First-principles data

Formula; Space group; System; Functional; Result
AsLaSSr; R3m, #160; -; PBEsol; lowest Γ-point phonon frequency excluding acoustic modes (imaginary reported as negative) 98.30 1/cm
L12 Fe3Ga; Pm-3m; +2% biaxial strain in the (001) plane, other dimensions held; r2SCAN; lowest Γ-point phonon frequency excluding acoustic modes (imaginary reported as negative) 187.2 1/cm
CoNi5; P4/mmm, #123; +1.6% uniaxial strain along [110]; r2SCAN; lowest Γ-point phonon frequency excluding acoustic modes (imaginary reported as negative) 110.2 1/cm
Cl4Cs2O2Ru; I4/mmm, #139; -; MACE-MPA-0 (machine-learned potential); lowest Γ-point phonon frequency excluding acoustic modes (imaginary reported as negative) 31.72 1/cm
MnSn; P2_13, #198; -; r2SCAN; lowest Γ-point phonon frequency excluding acoustic modes (imaginary reported as negative) 50.25 1/cm
C5Ti4; I4/m, #87; -; PBEsol; lowest Γ-point phonon frequency excluding acoustic modes (imaginary reported as negative) 275.4 1/cm
Ag2Cu2Se4Ti; I-42m, #121; -; r2SCAN; lowest Γ-point phonon frequency excluding acoustic modes (imaginary reported as negative) 43.26 1/cm
GeSiSn; C2/m, #12; -0.8% biaxial strain in the (100) plane; HSE06; lowest Γ-point phonon frequency excluding acoustic modes (imaginary reported as negative) 60.81 1/cm
CuGaLa2; Pmm2, #25; -; PET-OMat-S (machine-learned potential); lowest Γ-point phonon frequency excluding acoustic modes (imaginary reported as negative) 46.85 1/cm
Pt2RhSn; P4/mmm, #123; +1.2% uniaxial strain along [110]; PBEsol; lowest Γ-point phonon frequency excluding acoustic modes (imaginary reported as negative) 100.2 1/cm
MgS2Te2Zn3; R3m, #160; -; r2SCAN; "lowest Γ-point phonon frequency excluding acoustic modes (imaginary reported as negative) 31.36 1/cm; κl,avg (300 K) 5.855 W/(m K); in-plane (⊥ c) lattice thermal conductivity at room temperature 6.536 W/(m K); direction-averaged lattice contribution to the thermal conductivity at room temperature with every element isotopically pure 6.034 W/(m K)"
CaO4Ru; I4_1/a, #88; -; HSE06; lowest Γ-point phonon frequency excluding acoustic modes (imaginary reported as negative) 89.93 1/cm
Rh5Pb; R32; -; PBEsol; lowest Γ-point phonon frequency excluding acoustic modes (imaginary reported as negative) 50.98 1/cm
SrTa2Si2C; P4/mmm; -; MACE-MPA-0 (machine-learned potential); lowest Γ-point phonon frequency excluding acoustic modes (imaginary reported as negative) 84.71 1/cm
MgRh2W; P4/mmm, #123; -; PBEsol; lowest Γ-point phonon frequency excluding acoustic modes (imaginary reported as negative) 137.9 1/cm
N5Ru2Ta2V; P-6m2, #187; -; PET-OMat-S (machine-learned potential); lowest Γ-point phonon frequency excluding acoustic modes (imaginary reported as negative) -165.6 1/cm